CaRu3Rh3P4 (calcium ruthenium rhodium phosphide) (space group P-6m2), (20-21) facet by PET-MAD → transition-state energy ETS for dissociative adsorption of N2 (ML force field for both relaxation and energies) 1.25 eV, E_ads(N2, molecular) (MLIP energies and geometries) -1.26 eV, dissociative adsorption energy of N2 with fragments on neighboring sites, relaxed and evaluated with a machine-learned potential -0.02 eV